Computed values

| compound | symmetry | system | method | remark | result |
|---|---|---|---|---|---|
| TaCu | P-6m2 | - | DFT (LDA) | - | E_form 0.26 eV/atom |
| tungsten trisulfide (WS3) | P6/mmm | - | PET-MAD-S 1.6 (machine-learned potential) | - | average volume per atom 27.1 Å³ per atom |
| GaS | - | sheet | PW91 | - | average electron effective mass 0.55 m_e |
| silica (SiO2) | Ima2 | under +4.5% shear between [001] and [100] | PET-OMAD-S (machine-learned potential) | - | ΔE vs. the undeformed cell 2.154 meV/atom; tangential stress 0.821 GPa |
| zincblende SiGe | - | +2% uniaxial deformation along [111] | PET-OMAD-S (machine-learned potential) | - | ΔE vs. the undeformed cell 3.903 meV/atom; uniaxial stress (tension positive) 2.850 GPa |
| In5AlN6 | R3 | - | DFT (PBE) | - | average volume per atom 15.0 Å³ per atom |
| wurtzite zinc selenide | P6_3mc | - | vdW-DF-cx | - | wavenumber of the lowest-lying optical phonon at the Brillouin zone centre (negative if imaginary) 59.33 cm-1 |
| NbTi3Ge4 | Pmmm | - | DFT (PBE) | - | electronic DOS in a window of about ±0.2 eV centered on the Fermi energy 0.575 states/eV per atom |
| Ti2Ag | I4/mmm | -1.5% uniaxial deformation along [110] | PW91 | - | electronic DOS in a window of about ±0.2 eV centered on the Fermi energy 0.766 states/eV per atom; average vF 3.214 10⁵ m/s |
| Ca8Sb4OH2 | I4/mmm | - | DFT (PBEsol) | - | volumetric mass density 3.886 g/cc; mean nearest-neighbour (NN) spacing 2.575 Å; a 4.598 Å; lattice parameter c 33.38 Å; average distance from the Ca site to the atoms in its nearest-neighbour shell 2.401 Å |
| TaVP2 | Pmm2 | - | DFT (LDA) | doubtful | average vF 2.784 10⁵ m/s |
| Ir2TlPb2 | P-3m1 | +1.2% uniaxial deformation along [0001] | DFT (PBEsol) | - | average volume per atom 21.4 Å³ per atom |